DFT results

monoclinic TaSiC₂ (Cm), silicon-site germanium (GeSi) (site 1 of 2), 1 out of 12
functional: r²SCAN+SOC
density of states within about 0.4 eV of the Fermi level: 0.306 states/eV per atom

tetragonal MnCo₂Ge (P4/mmm), neutral germanium-on-cobalt antisite (GeCo), relative to the pure elements, supercell of 32 atoms
functional: MACE-MPA-0 (machine-learned potential)
formation energy: 1.69 eV

Fe5S4 (I4/m)
functional: r2SCAN
density of states within about 0.4 eV of the Fermi level: 0.766 states/eV per atom
spin polarisation near the Fermi level: -20.37 %
largest spin moment on one atom: 1.852 μB

monoclinic CsGaSe₂ (C2/c), selenium-site bismuth (BiSe), 1 out of 16
functional: r²SCAN+rVV10
net spin moment of the cell: 1 μB
largest spin moment on one atom: 0.343 μB